DFT results

formula, symmetry, system, functional, remark, result
FePd₈Cu₂, C2/m, -, PBEsol, -, total magnetic moment per atom 0.46 μB per atom
Ta₄NbWP₆, Imm2, "neutral antisite niobium on the tantalum sublattice (site 2 of 4), 36 atoms per supercell, pure elements as reference", HSE06, doubtful: it includes the strain energy of another functional's geometry, formation energy E_f -0.18 eV
Hf₄S₇Se, Cm, "2D sheet, 1L nanosheet", HSE06+D3(BJ), -, EA 4.90 eV
Ba₂Bi(100) slab, I4/mmm, 7.8 Å slab, PBEsol, -, E_vac − E_F 2.65 eV
MgSc6Ir5, Immm, "(001) surface, 13.7 Å film", HSE06, -, calculated band gap E_g 0.00 eV
ZrGa2Al3, C2/c, "(001) surface, 3.9 Å film", r²SCAN+SOC, -, calculated band gap E_g 0.00 eV
Ti2ZnN, P63/mmc, "Ru substituting for Zn, 1 in 8", SOGGA, doubtful: it includes the strain energy of another functional's geometry, substitution energy E_sub 0.50 eV
CaZnAsH(112̄0) slab, R3̄m, 8.2 Å slab, PBEsol, -, ionization potential 4.11 eV